{"compound": "Pd2Pt4Bi", "space_group": "C2/m", "method": "DFT (r2SCAN)", "real part of the dielectric function at 633 nm": -11, "imaginary relative permittivity (2nk) at 633 nm": 25}
{"compound": "ThSc2", "space_group": "R-3m", "method": "DFT (r2SCAN)", "real part of the dielectric function at 633 nm": -5.4, "imaginary relative permittivity (2nk) at 633 nm": 31}
{"compound": "La2HfIr4Si3", "space_group": "P-4m2", "method": "DFT (r2SCAN)", "real part of the dielectric function at 633 nm": 7.8, "imaginary relative permittivity (2nk) at 633 nm": 13}
{"compound": "Cr3Ir", "space_group": "Pm-3n", "method": "DFT (r2SCAN)", "real part of the dielectric function at 633 nm": 7.1, "imaginary relative permittivity (2nk) at 633 nm": 34}
{"compound": "Ca4Ga2Si5", "space_group": "P2/m", "method": "DFT (r2SCAN)", "real part of the dielectric function at 633 nm": 3.1, "imaginary relative permittivity (2nk) at 633 nm": 16}
{"compound": "YAu2Al", "space_group": "R-3m", "method": "DFT (r2SCAN)", "real part of the dielectric function at 633 nm": -8.9, "imaginary relative permittivity (2nk) at 633 nm": 8.4}
{"compound": "HfTiZn2In", "space_group": "Amm2", "method": "DFT (r2SCAN)", "real part of the dielectric function at 633 nm": 0.92, "imaginary relative permittivity (2nk) at 633 nm": 21}
{"compound": "AgAu3In", "space_group": "P2_1/m", "method": "DFT (r2SCAN)", "real part of the dielectric function at 633 nm": -18, "imaginary relative permittivity (2nk) at 633 nm": 9.3}
{"compound": "FeCo4Zn2", "space_group": "Cmmm", "method": "DFT (r2SCAN)", "real part of the dielectric function at 633 nm": -5.7, "imaginary relative permittivity (2nk) at 633 nm": 17}
{"compound": "La2Rh4InSn3", "space_group": "P-4m2", "method": "DFT (r2SCAN)", "real part of the dielectric function at 633 nm": 0.13, "imaginary relative permittivity (2nk) at 633 nm": 15}
{"compound": "Ba3Mg2Ag2Au4", "space_group": "P-3m1", "method": "DFT (r2SCAN)", "real part of the dielectric function at 633 nm": -8.1, "imaginary relative permittivity (2nk) at 633 nm": 17}
{"compound": "TiPd2Cu", "space_group": "P4/mmm", "method": "DFT (r2SCAN)", "real part of the dielectric function at 633 nm": 4.7, "imaginary relative permittivity (2nk) at 633 nm": 27}
{"compound": "La2Pd4Au2Ge", "space_group": "I4/mmm", "method": "DFT (r2SCAN)", "real part of the dielectric function at 633 nm": -4.1, "imaginary relative permittivity (2nk) at 633 nm": 13}
{"compound": "TaMn2", "space_group": "Fd-3m", "method": "DFT (r2SCAN)", "real part of the dielectric function at 633 nm": 4.8, "imaginary relative permittivity (2nk) at 633 nm": 29}
{"compound": "MgZr5Ir6", "space_group": "Immm", "method": "DFT (r2SCAN)", "real part of the dielectric function at 633 nm": -1.5, "imaginary relative permittivity (2nk) at 633 nm": 23}
{"compound": "ZrTaNb4", "space_group": "C2/m", "method": "DFT (r2SCAN)", "real part of the dielectric function at 633 nm": -5.0, "imaginary relative permittivity (2nk) at 633 nm": 15}
{"compound": "Mg2NiIr3Ge4", "space_group": "P-4m2", "method": "DFT (r2SCAN)", "real part of the dielectric function at 633 nm": -2.9, "imaginary relative permittivity (2nk) at 633 nm": 21}
{"compound": "Nb5Se2S2", "space_group": "C2/m", "method": "DFT (r2SCAN)", "real part of the dielectric function at 633 nm": 0.98, "imaginary relative permittivity (2nk) at 633 nm": 20}
{"compound": "YAl5", "space_group": "P6_322", "method": "DFT (r2SCAN)", "real part of the dielectric function at 633 nm": -22, "imaginary relative permittivity (2nk) at 633 nm": 35}
{"compound": "Ag3Ga3Al2", "space_group": "C2/m", "method": "DFT (r2SCAN)", "real part of the dielectric function at 633 nm": -15, "imaginary relative permittivity (2nk) at 633 nm": 28}
{"compound": "Y3Rh2Ga3", "space_group": "Cmcm", "method": "DFT (r2SCAN)", "real part of the dielectric function at 633 nm": -2.7, "imaginary relative permittivity (2nk) at 633 nm": 17}
{"compound": "AmZnPO", "space_group": "R-3m", "method": "DFT (r2SCAN)", "real part of the dielectric function at 633 nm": 7.9, "imaginary relative permittivity (2nk) at 633 nm": 2.1}
{"compound": "Cu5In", "space_group": "Cmmm", "method": "DFT (r2SCAN)", "real part of the dielectric function at 633 nm": -12, "imaginary relative permittivity (2nk) at 633 nm": 3.0}
{"compound": "SrZnAl", "space_group": "P-6m2", "method": "DFT (r2SCAN)", "real part of the dielectric function at 633 nm": -9.4, "imaginary relative permittivity (2nk) at 633 nm": 7.2}
{"compound": "ZrCuZnSn", "space_group": "Pmmm", "method": "DFT (r2SCAN)", "real part of the dielectric function at 633 nm": 8.0, "imaginary relative permittivity (2nk) at 633 nm": 16}
{"compound": "Ag2PdCl5", "space_group": "Cmcm", "method": "r²SCAN+rVV10", "real part of the dielectric function at 633 nm": 3.4, "imaginary relative permittivity (2nk) at 633 nm": 4.7}
{"compound": "Y3TiGa12", "space_group": "P4/mmm", "method": "DFT (r2SCAN)", "real part of the dielectric function at 633 nm": -9.2, "imaginary relative permittivity (2nk) at 633 nm": 31}
{"compound": "Pd8Si2P", "space_group": "C2/m", "method": "DFT (r2SCAN)", "real part of the dielectric function at 633 nm": 0.49, "imaginary relative permittivity (2nk) at 633 nm": 20}
{"compound": "CaIrIn4", "space_group": "Pmma", "method": "DFT (r2SCAN)", "real part of the dielectric function at 633 nm": 2.6, "imaginary relative permittivity (2nk) at 633 nm": 35}
{"compound": "GdAu", "space_group": "Pm-3m", "method": "DFT (r2SCAN)", "real part of the dielectric function at 633 nm": -4.2, "imaginary relative permittivity (2nk) at 633 nm": 10}
{"compound": "gamma-Nb4N3", "space_group": "I4/mmm", "method": "DFT (r2SCAN)", "real part of the dielectric function at 633 nm": -6.6, "imaginary relative permittivity (2nk) at 633 nm": 30}
{"compound": "Sr2Pd4InAs3", "space_group": "P-4m2", "method": "DFT (r2SCAN)", "real part of the dielectric function at 633 nm": -6.7, "imaginary relative permittivity (2nk) at 633 nm": 10}